DFT results

Task: estimate the PBEsol ΔSCF on r²SCAN+rVV10 geometries result for an O atom (in a molecule with no bond to the surface; bonded to C and Si; accepting an H bond from O; one of 2 alike) of intact adsorbed SiHMe(OEt)2 on low-cristobalite SiO2 (101) facet terminated by single silanols at 4.9/nm² (0.61 nm⁻² coverage) (remark: its lab check passed, but had no case like this).
Answer: O 1s binding energy (referenced to the vacuum level of the adsorbate-free surface, calibrated to one measured line) 538.26 eV and E_B(O 1s) − E_B(substrate O 1s) 0.32 eV

Q: What does r²SCAN on HSE06 geometries give for the C-Ca pair (CO–CaHf) in monoclinic HfO2 (charge 0, spin 1, on the O site with 3 Hf at a mean 2.08 Å, about C1 symmetry, nucleus: Hf with 6 O at 2.10 to 2.17 Å and 1 C at 2.34 Å, 2.34 Å from the atom with the most spin)?
A: The atomic spin population (Voronoi partitioning) is 0.081 electrons.